DFT results

compound; functional; calculated energy gap [eV]
collinsite (Ca2Mg(PO4)2·2H2O); HSE06; 7.48